DFT results

crystal; symmetry; case; theory; remark; result
AgSbS; Pnma; (100) surface, 12.3 Å film; LDA; -; calculated direct gap E_g,dir 0.522 eV
SnGe₄C; Cm; substitutional In impurity at the Ge site (InGe) (next to 1 C), 12.5% In; HSEsol; -; electronic density of states near the Fermi level (within about 0.4 eV) 0.130 states/eV per atom
ordered Ba₀.₅Ca₀.₅Te₂; P4/nbm; -; PBEsol; -; average volume per atom 33.5 Å³ per atom
Pt₂Te₃; C2/m; substitutional Li impurity at the Pt site (LiPt) (next to 3 Pt and 3 Te), 1 in 12; HSE06; doubtful: it includes the strain energy of another functional's geometry; ΔE_sub 1.00 eV
(112̄0)-oriented WMoCr surface; P3m1; 6.5 Å film; r²SCAN; -; workfunction 4.83 eV
(1 1 0)-oriented BaCaCdAsBi surface; Cmc2₁; 8.9 Å film; PBEsol; -; ionization potential 3.33 eV
(1 1 0)-oriented Ag₅Cu surface; P4/mmm; 8.1 Å film; EAM (force field); -; surface formation energy 1.04 J/m2
GdFeSi; P4/nmm; -; PBEsol+DMFT; -; "long-time d-shell moment in the paramagnet (maximum over sites) 0.273 Bohr magnetons; highest instantaneous on-site magnetic moment of the d electrons 1.703 Bohr magnetons"
Al2InSb3; Cmc21; -; HSE06; -; enthalpy of mixing ΔH_mix from the P63mc end members InSb and AlSb -0.054 meV per atom
kesterite-type Cu₂ZnGeS₄; -; substitutional Pd impurity at the Zn site (PdZn), 1 in 5; r2SCAN+rVV10; -; ΔE_sub 2.06 eV
Mo₂Ga₂C; P6₃/mmc; substitutional Si impurity at the Ga site (SiGa), 1 in 16; MACE-MPA-0 (machine-learned potential); -; ΔE_sub -0.11 eV
(1 1 0)-oriented BSi₂P surface; I4̄2d; 15.8 Å film; r2SCAN+D4; -; surface formation energy 2.06 J/m2
AlB2-type ScB₂; -; -; MS1; -; electronic density of states near the Fermi level (within about 0.4 eV) 0.275 states/eV per atom
(1 0 0)-oriented La₃Mn₂N₅ surface; Immm; 7.2 Å film; BEEF-vdW; not the ground state; calculated band gap E_g 0.00 eV
Hf3Cu2Al7; C2/m; -; HSE12s; -; electronic density of states near the Fermi level (within about 0.4 eV) 0.297 states/eV per atom
Sr₃Ta₂O₈; R3̄m; neutral vacant O site (VO) (2-fold site), 52-atom cell, from the pure elements; GAM; doubtful: it includes the strain energy of another functional's geometry; defect formation energy 5.34 eV
Bi₃AsS₆; Cmc2₁; substitutional Te impurity at the S site (TeS) (next to 1 As and 3 Bi), 1 in 24; PBEsol; -; ΔE_sub 0.54 eV
ordered Ta₀.₅Nb₀.₅C; R3m; substitutional S impurity at the C site (SC) (site 5 of 8), 12.5% S; AM05; -; electronic density of states near the Fermi level (within about 0.4 eV) 0.351 states/eV per atom
IrSF; -; substitutional Pb impurity at the Ir site (PbIr) in a sheet, 1 in 12; HSE12s; doubtful: differences from other cells or methods may come from unequal k-meshes, smearings or other settings; calculated E_LUMO − E_HOMO 0.253 eV
La₃Ir₃Ga₂; P2₁/m; neutral antisite Ga on the Ir sublattice (GaIr) (8-fold site), 32-atom cell, from the pure elements; PBEsol; -; defect formation energy 0.40 eV
(0 1 0)-oriented Ba₃Au₄Cu₂ surface; C2/m; 9.2 Å film; optB88-vdW; -; workfunction 2.48 eV
NbCo₆Al₅; Cmmm; -; PBEsol; -; lowest ω_opt(Γ) (< 0 if imaginary) 148.1 1/cm
Co₃Si; Fm3̄m; neutral vacant Si site (VSi), 32-atom cell; r²SCAN; -; "electronic density of states near the Fermi level (within about 0.4 eV) 0.636 states/eV per atom; near-E_F spin polarization -42.87 %; total spin moment per cell 35.03 Bohr magnetons; highest spin moment of any atom 1.885 Bohr magnetons"
TiV₂Ge₂; P4/mbm; -; LDA; doubtful: it includes the strain energy of another functional's geometry; heat of formation -0.44 eV per atom